crystal & space group & case & theory & remark & ionization potential (IP) [eV] \\
\hline
ScBr$_3$ (scandium bromide) & - & 2D sheet & MS-PBEl & - & 7.49 \\
LaCN$_2$F(110) slab & P2$_1$/m & 12.6-Å-thick slab & HSE06 & - & 6.00 \\
HfSn$_2$S$_3$Se$_3$ & R3 & 2D sheet, 3L & optPBE-vdW & doubtful & 5.93 \\
YScO$_3$ (yttrium scandate) & R$\bar{3}$ & (10$\bar{1}$1) facet, 18.2-Å-thick slab & r2SCAN & - & 4.81 \\
Ba3NF3 & P21/m & (010) surface, 10.0 Å film & PBEsol & - & 2.33 \\
RbSnCl$_2$I(110) slab & P$\bar{1}$ & 9.2-Å-thick slab & PBEsol & - & 6.05 \\
AlNbO4 & P21212 & (010) surface, 4.9 Å film & PBEsol & - & 6.58 \\
Cs4Cl3Br & I4/mmm & (100) surface, 7.0 Å film & r2SCAN & - & 5.78 \\
Pb$_3$S$_2$Se(010) slab & P2$_1$/m & 6.3-Å-thick slab & TASK & - & 4.52 \\
alpha-tellurium dioxide(100) slab & - & 7.3-Å-thick slab & PBEsol & - & 5.79 \\
KTlSe2 & I4/mcm & (101) surface, 13.2 Å film & HSE06 & - & 5.48 \\
SrAuP & I41md & (100) surface, 4.3 Å film & rev-vdW-DF2 & - & 2.35 \\